Crystal	Case	Method	Remark	Passivation reaction energy (negative if exothermic) exchanging atoms with graphite and H2 molecules (Fermi level at mid-gap of Si0.75Ge0.25) [eV]	ΔE_pass for CH4 → 1/2 H2 passivation (exothermic < 0), EF at midgap of Si0.75Ge0.25 [eV]
Si dangling bond (backed by three O) with added CH3 near the interface of SiO2 on Si0.75Ge0.25(110) strained to Si	at a depth of 4.3 Å in amorphous SiO2 from interface 2	HISS	one site in one model; the site was built around H, so may be tight; a lower structure may be missing; not checked against measurements	-2.83	-1.38